Simulation summary

When a (0001)-oriented surface of LaPdCu (space group P6̄m2, #187) (PdCu termination above La) is calculated with DFT (r2SCAN), the work function φ is 4.8 eV.
When a configurationally random alloy of Zr₅Pt₀.₇₅Ir₂.₂₅ (space group P6₃/mcm, #193) is calculated with DFT (r2SCAN), the alloy mixing energy E_mix is -3.6 meV per atom, the regular-solution interaction parameter is -0.052 eV per shared site, the density is 11.04 g/cm3 and the volume expansion relative to Vegard's rule is 0.0 %.